Q: What does r2SCAN+rVV10 give for KPt2S3 [R-3m]?
A: The lowest zone-center optical phonon frequency is 53 cm⁻¹ and the frequency of the highest optical mode at the Γ point (LO–TO splitting included) is 356 cm⁻¹.

Task: estimate the r2SCAN result for Tl4GeO4 [I4_1/a].
Answer: volume 23.1 Å^3/atom

Task: estimate the r2SCAN, from the optical spectrum result for YNiIn2 [Cmcm].
Answer: plasma frequency ω_p of the free electrons 3.75 eV

Q: What does r2SCAN give for RbNbS2 [P63/mmc]?
A: The magnetic moment is 0.00 μB per atom.

Task: estimate the r2SCAN result for Sr7Ge2Te2S7 [Pmn2_1].
Answer: heat of formation -1.90 eV atom⁻¹

Q: What does r2SCAN give for CsK2Cu3P2 [R-3m]?
A: The calculated density is 3.92 g/cm^3, the E_compound − E_competing phases is -19 meV atom⁻¹ and the cohesive energy is 3.03 eV atom⁻¹.

Q: What does r2SCAN, averaged at 300 K give for Lu2Cu2SeS3 [P3m1]?
A: The ⟨m_h*⟩ is 0.57 m_e.

Task: estimate the r2SCAN result for MgIr2Si [Fm-3m].
Answer: minimum over directions of the r2SCAN phonon-limited resistivity ρ at room temperature 6.21 uOhm cm, ratio of the largest to the smallest principal resistivity calculated with r2SCAN 1, electrical resistivity due to phonon scattering at 77 K, calculated with Ziman's formula and the r2SCAN functional 0.97 uOhm cm, temperature coefficient of the phonon-limited resistivity at room temperature in r2SCAN 0.37 % per K, τ_Drude (300 K, r2SCAN) 48.1 fs and r2SCAN plasma frequency 4.05 eV

Q: What does r2SCAN give for MgPd4InAl [P4/mmm]?
A: The heat of formation is -0.64 eV atom⁻¹.

Q: What does r2SCAN+rVV10 give for Ca3SnF4 [P4/mmm]?
A: The transparency bandwidth above the lowest plasmon energy is 0.68 eV, the energy width of the hyperbolic regime is 2.09 eV, the C* is 70, the lightness in CIE L*a*b* colour space is 76, the colour coordinate a* is 0.00 and the color coordinate b* is 70.

Q: What does r2SCAN give for LiTiNi2 [Fm-3m]?
A: The calculated density is 5.96 g/cm^3, the E_compound − E_competing phases is 160 meV atom⁻¹, the cohesive energy is 4.06 eV atom⁻¹ and the electronic density of states at the Fermi level N(E_F) is 0.75 per eV per atom.

Q: What does r2SCAN give for Al2TeO6 [P4_2/mnm]?
A: The static k value is 9.7.